First-principles data

r2SCAN on r2SCAN+rVV10 geometries run on Ir(111)-(2×2)-O (θ = 1/4, fcc sites), surface Ir atom (bonded to 9 Ir, and to Cl of the adsorbate; 1.2 Å below the adsorbate-free surface's top heavy atom; one of 2 alike) beside intact adsorbed HfCl4, coverage 0.98 × 10¹⁴ cm⁻² finished: ground-state q_Bader(Ir) = 0.08 e, Bader atomic charge q(Ir) in the core-hole final state, hole charge counted = -0.08 e